{"compound": "zirconium germanate (001) surface", "space_group": "I4₁/a", "system": "t_film = 5.3 Å", "method": "HSE06@PBE", "E_vac − E_CBM [eV]": 3.14}
{"compound": "AlInO₃ (010) surface", "space_group": "Cc", "system": "t_film = 12.3 Å", "method": "PBE", "E_vac − E_CBM [eV]": 4.42}